Simulation summary

formula, space group, system, method, "H surface-atom displacement along the outward normal, referenced to the slab center [Å]"
CsCoCl₃·2H₂O, Pcca, "(001) surface, terminated by 2 H over 2 Cl", r²SCAN+U, 0.02